Calculated properties

With PBE0-D3(BJ)//ωB97X-D3(BJ), we obtain for the gas-phase dissociative electron attachment e⁻ + SiOI2 → SiI2⁻ + O (remark: not checked against measurements) a thermochemical threshold at 0 K of 3.49 eV.
With PBE0-D3(BJ)//ωB97X-D3(BJ), we obtain for the gas-phase ion-pair formation e⁻ + In(tBu)3 → In(tBu)2⁻ + tBu⁺ + e⁻ (remark: not checked against measurements) a thermochemical threshold at 0 K of 7.30 eV.
With PBE0-D3(BJ)//ωB97X-D3(BJ), we obtain for the gas-phase dissociative electron attachment e⁻ + Ta(NtBu)F2 → Ta(NtBu)F⁻ + F (remark: not checked against measurements) a thermochemical threshold at 0 K of 5.34 eV.
With B2GP-PLYP-D3(BJ)//ωB97X-D3(BJ), we obtain for the gas-phase dissociative ionization e⁻ + WCl5(NCMe) → WCl4(NCMe) + Cl⁺ + 2 e⁻ (NCMe: acetonitrile) (remark: not checked against measurements) a thermochemical threshold at 0 K of 15.59 eV.